First-principles data

With ωB97M-V//ωB97X-D3(BJ), we obtain for gaseous W(CO)(NH3)⁻ (anion of: ammine(carbonyl)tungsten) (remark: spin-contaminated) a lowest-energy spin multiplicity of 4.

With ωB97M-V//ωB97X-D3(BJ), we obtain for gaseous PtOBr⁺ (cation of: bromooxoplatinum) a lowest-energy spin multiplicity of 3.

With ωB97M-V//PBE0-D3(BJ), we obtain for gaseous Ru(CH3)Cp(CO)2 a ground-state 2S+1 of 1.

With ωB97M-V//PBE0-D3(BJ), we obtain for gaseous RhCp(CO)(NCMe) (NCMe: acetonitrile) a spin multiplicity 2S+1 of the electronic ground state of 1.

With ωB97M-V//ωB97X-D3(BJ), we obtain for gaseous CrOCl2 (name: dichlorooxochromium) a lowest-energy spin multiplicity of 3.

With ωB97M-V//ωB97X-D3(BJ), we obtain for gaseous PtF6 (name: platinum hexafluoride) a lowest-energy spin multiplicity of 3.

With ωB97M-V//ωB97X-D3(BJ), we obtain for gaseous Ta(SH)4⁻ (anion of: tetrakis(sulfanyl)tantalum) (remark: a ground state's spin is unsure; spin-contaminated) a lowest-energy spin multiplicity of 1.

Calculations on gaseous ZrF3⁻ (anion of: zirconium trifluoride) with ωB97M-V//ωB97X-D3(BJ) yield a lowest-energy spin multiplicity of 1.

With ωB97M-V//ωB97X-D3(BJ), we obtain for gaseous Mo(CO)4(CNMe)⁺ (cation of: tetracarbonyl(methyl isocyanide)molybdenum) a lowest-energy spin multiplicity of 2.

Calculations on gaseous [Rh(CO)4]2 with ωB97M-V//PBE0-D3(BJ) yield a spin multiplicity 2S+1 of the electronic ground state of 1.

Calculations on gaseous WI5 with ωB97M-V//PBE0-D3(BJ) yield a spin multiplicity 2S+1 of the electronic ground state of 2.

With ωB97M-V//ωB97X-D3(BJ), we obtain for gaseous Bi(OH)⁺ (cation of: hydroxobismuth) a lowest-energy spin multiplicity of 2.

With ωB97M-V//ωB97X-D3(BJ), we obtain for gaseous RhCl(OH) (name: chloro(hydroxo)rhodium) a lowest-energy spin multiplicity of 4.

With ωB97M-V//ωB97X-D3(BJ), we obtain for gaseous Ta(NMe2)⁻ (anion of: (dimethylamido)tantalum) a lowest-energy spin multiplicity of 4.

With ωB97M-V//PBE0-D3(BJ), we obtain for gaseous Ge(C5Me5)2 a spin multiplicity 2S+1 of the electronic ground state of 1.

With ωB97M-V//ωB97X-D3(BJ), we obtain for gaseous CoCl2(NH2)⁺ (cation of: amidodichlorocobalt) a lowest-energy spin multiplicity of 6.

With ωB97M-V//ωB97X-D3(BJ), we obtain for gaseous TiHCl⁺ (cation of: chlorohydridotitanium) a lowest-energy spin multiplicity of 2.

Calculations on gaseous Ru(cyclo[C(CH2CH2)CHCHCHCHCH])(CH2CHCHCH2) with ωB97M-V//ωB97X-D3(BJ) yield a 2S+1 (ground state) of 2.

With ωB97M-V//ωB97X-D3(BJ), we obtain for gaseous NbOF (name: fluorooxoniobium) a lowest-energy spin multiplicity of 3.

With ωB97M-V//PBE0-D3(BJ), we obtain for gaseous Cu(hfac)2(PMe3) (hfac: hexafluoroacetylacetonato) a spin multiplicity 2S+1 of the electronic ground state of 2.

Calculations on gaseous IrF3(NH2)⁻ (anion of: amidotrifluoroiridium) with ωB97M-V//ωB97X-D3(BJ) yield a lowest-energy spin multiplicity of 3.

Calculations on gaseous B(AsH3)⁺ (cation of: (arsine)boron) with ωB97M-V//ωB97X-D3(BJ) yield a lowest-energy spin multiplicity of 1.

Calculations on gaseous ZrCp(NMe2)⁺ (rearranged, cation of: (cyclopentadienyl)(dimethylamido)zirconium) with ωB97M-V//ωB97X-D3(BJ) yield a lowest-energy spin multiplicity of 2.

With ωB97M-V//ωB97X-D3(BJ), we obtain for gaseous TaMe3⁻ (anion of: trimethyltantalum) (remark: a ground state's spin is unsure) a lowest-energy spin multiplicity of 2.